Simulation summary

SiGe (F-43m) with Pb on 6.25% of the Si sites (1.5×10²¹ cm⁻³) (ordered alloy, periodic array of neutral dopants, at the undoped r2SCAN lattice, no spin-orbit coupling) was studied in HSE06 on r²SCAN geometries (remark: not checked against measurements), where its conduction band energy at the L point with respect to the CBM in the pristine host equals 0.426 eV and its change with doping in the height of the L valley above the conduction band edge equals 0.006 eV.
Sn-substituted SiGe (F-43m, 1.56% Sn occupancy on the Ge site, 3.7×10²⁰ cm⁻³) (ordered alloy, periodically repeated neutral dopants, lattice constants fixed at the undoped r2SCAN values, no SOC) was studied in r²SCAN (remark: not checked against measurements), where its conduction band energy at the L point with respect to the CBM in the pristine host equals 0.421 eV and its change with doping in the height of the L valley above the conduction band edge equals -0.001 eV.
Within TASK on r²SCAN geometries, SiGe (F-43m) with Al on 3.7% of the Ge sites (8.7×10²⁰ cm⁻³) (ordered alloy, periodic array of neutral dopants, at the undoped r2SCAN lattice, no spin-orbit coupling) (remark: not checked against measurements) is found to have a conduction band energy at the L point with respect to the CBM in the pristine host of 0.541 eV and a change with doping in the height of the L valley above the conduction band edge of 0.015 eV.
heavily magnesium-doped GaAs (F-43m, 1.4×10²¹ dopant atoms/cm³ on 6.25% of the gallium sites) (neutral dopants in a periodic supercell, undoped r2SCAN lattice parameters, without SOC) was studied in TASK on r²SCAN geometries (remark: not checked against measurements), where its conduction band energy at the L point with respect to the CBM in the pristine host equals 0.340 eV and its change with doping in the height of the L valley above the conduction band edge equals -0.048 eV.